Computed values

[HSE06 + one-dimensional multiphonon theory] zinc blende Si0.5Ge0.5, Pd_Si, atomically ordered alloy, net magnetization 1 μB/cell (q = +1), 0 μB/cell (q = 0) (remark: the same atoms are lower as another defect; the spin is unsure; from an extrapolated curve; such values missed their lab check badly, and real capture can be far faster): direct multiphonon capture cross-section at 450 K (hole capture at charge 0) = 3e-14 cm²